Computed values

At the hybrid DFT (HSE06) level, AlCu2Ti (P63/mmc, #194) (remark: doubtful: it includes the strain energy of another functional's geometry) shows a formation enthalpy of -0.23 eV/atom.
According to DFT (r2SCAN), Rb3Cs3H3Br2Cl (Cm, #8) has a formation enthalpy of -1.18 eV/atom.
According to DFT (LDA), Mo9V2Ti (Immm, #71) (remark: doubtful: it includes the strain energy of another functional's geometry) has a formation enthalpy of -0.10 eV/atom.
At the LAK level, GaPtTiSc (P4mm, #99) shows a formation enthalpy of -0.78 eV/atom.
At the PET-OMat-S (machine-learned potential) level, Sr3Ba3P3ICl2 (Cm, #8) shows a formation enthalpy of -1.64 eV/atom.
According to DFT (LDA), Co3RuSc2 (R-3m, #166) (remark: doubtful: it includes the strain energy of another functional's geometry) has a formation enthalpy of -0.35 eV/atom.
According to AM05, Mg3TiRh4 (P4/mmm) has a formation enthalpy of -0.57 eV/atom.
According to PBEsol+D3(BJ), GeBiF5 (C2/c, #15) (remark: doubtful: it includes the strain energy of another functional's geometry) has a formation enthalpy of -2.19 eV/atom.
At the SG4 level, Sr2SeTe (R-3m, #166) shows a formation enthalpy of -1.83 eV/atom.
At the hybrid DFT (HSE06) level, ZnHgPb2Te4 (Pmm2, #25) shows a formation enthalpy of -0.29 eV/atom.
At the SevenNet-l3i5 (machine-learned potential) level, PbZrO4 (Cmmm, #65) shows a formation enthalpy of -2.04 eV/atom.
At the DFT (r2SCAN) level, Al2B4As3PSb2 (Cm, #8) shows a formation enthalpy of -0.01 eV/atom.